AlN(101̄0) with 1 ML OH atop surface Al and 1 ML H atop surface N (one per site), band of the N-H stretch of weakly hydrogen-bonded NH bonded to three Al (6 modes per cell), lateral cell size 0.9 nm²; r2SCAN+rVV10 (remark: rough for a hydrogen-bonded group); ν_anh (Morse estimate): 3171 cm⁻¹
hydroxylated monoclinic HfO2(-111), with 2.3 terminal OH and 2.3 bridging OH per nm², band of the O-H stretch of weakly hydrogen-bonded OH bonded to two Hf (one mode per cell) at the reacting site after the step O-H* + HfI4 → O-HfI3* + HI, 1.3 nm² cell; r2SCAN+rVV10 (remark: such values missed their lab check in r2SCAN+rVV10; the product may have lower forms; rough for a hydrogen-bonded group); ν_anh (Morse estimate): 3407 cm⁻¹
amorphous InGaZnO4 with 6.9 OH per nm², band of the O-H stretch of hydrogen-bonded OH bonded to In and Zn (one mode per cell), 1.2 nm² cell; r2SCAN+rVV10 (remark: such values missed their lab check in r2SCAN+rVV10; one small patch, and a learned potential made the glass; rough for a hydrogen-bonded group); ν_anh (Morse estimate): 3484 cm⁻¹
amorphous SiO₂ surface with 4.1 OH groups per nm², band of the O-H stretch of hydrogen-bonded OH bonded to Si (the higher in wavenumber of 2 such; one mode per cell) at the reacting site before the step O-H* + SiMe2(NMe2)2 → O-SiMe(NMe2)2* + CH4, lateral cell size 1.5 nm²; r2SCAN+rVV10 (remark: such values missed their lab check in r2SCAN+rVV10; one small patch, and a learned potential made the glass; rough for a hydrogen-bonded group); ν_anh (Morse estimate): 3388 cm⁻¹
β-Si3N4(0001) with 6.0 NH2 and 6.0 NH per nm², band of the N-H stretch of weakly hydrogen-bonded NH bonded to two Si (2 modes per cell) at the reacting site before the step N-H* + MoF6 → N-MoF5* + HF, 1.5 nm² cell; r2SCAN+rVV10 (remark: such values missed their lab check in r2SCAN+rVV10; rough for a hydrogen-bonded group); ν_anh (Morse estimate): 3221 cm⁻¹
GaN(0001) with a full mixed monolayer on the first-layer Ga atoms (75% NH₂, 25% NH₃), band of the N-H stretch of hydrogen-bonded NH3 bonded to Ga (the 2nd highest in wavenumber of 3 such; 3 modes per cell), lateral cell size 1.0 nm²; r2SCAN+rVV10 (remark: the slab has an unscreened polarization field; rough for a hydrogen-bonded group); ν_anh (Morse estimate): 2918 cm⁻¹
α-Al₂O₃(0001) (hydroxylated, bridging OH: 15.3 nm⁻²), band of the O-H stretch of hydrogen-bonded OH bonded to two Al and Hf (the higher in wavenumber of 2 such; one mode per cell) at the reacting site after the step O-HfCl3* + H2O → O-HfCl2(OH)* + HCl (earlier: HfCl4 binds at O-H and loses Cl as HCl), lateral cell size 1.4 nm²; r2SCAN+rVV10 (remark: such values missed their lab check in r2SCAN+rVV10; the product may have lower forms; rough for a hydrogen-bonded group); ν_anh (Morse estimate): 3209 cm⁻¹
hydroxylated w-ZnO(101̄0) with terminal OH, bridging OH and H₂O coverages of 3.0, 3.0 and 3.0 nm⁻² respectively, band of the antisymmetric O-H stretch of hydrogen-bonded OH2 bonded to Zn (4 modes per cell), lateral cell size 1.3 nm²; r2SCAN+rVV10 (remark: such values missed their lab check in r2SCAN+rVV10; rough for a hydrogen-bonded group); ν_anh (Morse estimate): 2658 cm⁻¹